Computed values

Calculations on TaU2 [P6/mmm, #191] with PET-MAD-S 1.6 (machine-learned potential) yield a bulk modulus K of 112 GPa. Calculations on antiperovskite Sc3InN [Pm-3m] (+2.4% biaxial strain in the (111) plane, other dimensions held) with PBEsol yield a density of states within about 0.2 eV of the Fermi energy of 0.496 states/eV per atom, a total energy per atom referenced to zero strain of 16.39 meV atom⁻¹ and a mean in-plane stress (negative in compression) of 6.173 GPa. Calculations on SbAlO3 [R3m] with rSCAN yield a cell volume per atom of 11.3 A^3/atom. With MACE-MPA-0 (machine-learned potential), we obtain for ZrFeNi6 [P4/mmm] a bulk modulus K of 192 GPa. With PET-OMat-S (machine-learned potential), we obtain for Ba3AsClBr2 [P4/mmm, #123] (using the Sr3AsClBr2 cell parameters) a G_VRH of 19.21 GPa, an aggregate Young's modulus Y (VRH) of 51.56 GPa, a C11 of 137.4 GPa, a C12 of 14.10 GPa, a C13 of 13.37 GPa and a C33 of 132.9 GPa. With SevenNet-0 (machine-learned potential), we obtain for Mo2Hf3C3N2 [I4/mmm, #139] a bulk modulus K of 249 GPa. Calculations on PbTe2 [I4/mcm, #140] with r²SCAN yield a density of states within about 0.2 eV of the Fermi energy of 0.058 states/eV per atom, a G_VRH of 15.80 GPa, an aggregate Young's modulus Y (VRH) of 41.99 GPa, a C11 of 58.40 GPa, a C12 of 49.02 GPa and a C13 of 26.21 GPa. Calculations on GaInS3 [P6_1, #169] (uniaxially strained by -4.5% along [0001]) with PBEsol yield an electron effective mass m* of 0.21 m₀. With PBEsol, we obtain for Na2AgCl3 [P-3m1, #164] a static dielectric constant of 7.7. Calculations on SnLa4Se3 [I4/mmm, #139] (uniaxially strained by -2.25% along [110]) with PET-OMat-S (machine-learned potential) yield a total energy per atom referenced to zero strain of 2.858 meV atom⁻¹ and a σ (uniaxial, tension positive) of -1.339 GPa. With LDA, we obtain for BiNaCs2 [P6_3/mmc, #194] a bulk modulus K of 16 GPa. Calculations on SiTe3 [P4/mmm, #123] with r²SCAN yield a G_VRH of 18.50 GPa, an aggregate Young's modulus Y (VRH) of 49.82 GPa, a C11 of 88.86 GPa, a C12 of 64.77 GPa, a C13 of 13.56 GPa and a C33 of 125.3 GPa. With r²SCAN, we obtain for gamma-UNa2F6 a G_VRH of 24.72 GPa, an aggregate Young's modulus Y (VRH) of 63.99 GPa, a maximum spin magnetic moment on a single atom of 1.671 μB, a Voigt-Reuss-Hill Poisson ratio ν_VRH of 0.294, an isotropic aggregate VP of 3.998 km s⁻¹ and a polycrystalline shear wave velocity of 2.158 km s⁻¹. Calculations on TaNb2Mo8 [C2/m] with HSE06 yield an enthalpy of formation of -0.12 eV atom⁻¹. Calculations on Ge2N2O [Cmc2_1, #36] (uniaxially strained by +2% along [010]) with LDA (remark: doubtful) yield a harmonic mean of the directional hole effective masses of 1.419 m₀. Calculations on NiSrGe2 [Cmcm, #63] ((010) in-plane biaxial strain of +2.4%) with r²SCAN yield a longest center-to-vertex distance in the Ge coordination polyhedron of 2.607 angstrom and a strain along the (010) plane normal of -2.011 %. With PBEsol, we obtain for RuRbO3 [P2_1/c, #14] (remark: not the ground state; doubtful) a magnetic moment per atom of 0.05 μB per atom. With PBEsol, we obtain for SrHOI [C2/m, #12] a cell volume per atom of 23.1 A^3/atom. With HSE06, we obtain for Pt4Cu3Sn [I4/mmm] a density of states within about 0.2 eV of the Fermi energy of 0.266 states/eV per atom. Calculations on OsK3S4 [I4/mmm, #139] (using the Rb3OsS4 cell parameters) with r²SCAN yield a density of states within about 0.2 eV of the Fermi energy of 0.540 states/eV per atom, a near-EF spin polarization of 16.73 % and a maximum spin magnetic moment on a single atom of 0.937 μB. Calculations on hexagonal close-packed Al with OFR2 yield a density of states within about 0.2 eV of the Fermi energy of 0.406 states/eV per atom, a mean magnitude of the group velocity on the Fermi surface of 14.73 10⁵ m/s and an energy relative to the Pm-3n phase of -55.34 meV atom⁻¹. With r²SCAN, we obtain for TlInO2 [Ima2] a cell volume per atom of 18.6 A^3/atom. Calculations on Rh6W7 [R-3m, #166] with SevenNet-0 (machine-learned potential) yield a G_VRH of 66.15 GPa, an aggregate Young's modulus Y (VRH) of 186.7 GPa, a C11 of 483.6 GPa, a C12 of 312.0 GPa, a C13 of 244.0 GPa and a C33 of 594.0 GPa. With GAM, we obtain for Hf3ScSb2 [P-4m2] an enthalpy of formation of -0.24 eV atom⁻¹.